Computed values

Formula; Space group; Functional; Remark; Result; experiment
MgCu2GeTe4; I-42m; DFT-PBEsol; doubtful: the gap is so narrow that the bands may be crossed or inverted; calculated bandgap energy 0.10 eV; -
Bi2Se2Te; No. 160; rev-vdW-DF2; -; "lowest ω_opt(Γ) (< 0 if imaginary) 39.21 1/cm; isotropic average of the lattice thermal conductivity tensor at 300 K 1.652 W/(m K); lattice thermal conductivity κ⊥ (normal to c) at 300 K 2.073 W/(m K); c-axis component of the lattice thermal conductivity tensor at 300 K 0.810 W/(m K); κl,avg (300 K, no isotope scattering) 1.658 W/(m K)"; Bi2Se2Te (R-3m): thermal conductivity 1.45 W/(m K) (n-type)